Simulation summary

Compound, System, Theory, Remark, "N vibrational frequency (lowest of three modes, frozen lattice) [cm^-1]", Second lowest of the three N normal-mode frequencies in a rigid host [cm^-1], Wavenumber ν̃ of the highest of three localised nitrogen vibrations in a static lattice [cm^-1]
atomic nitrogen on the stepped (211) surface of iridium, "the most weakly bound atom of an adsorbed layer of 9.6 N atoms/nm² (7 per cell), with the others left on the surface, most stable site", rev-vdW-DF2, "metastable, as a structure with two adatoms bonded lies lower", 452, 523, 570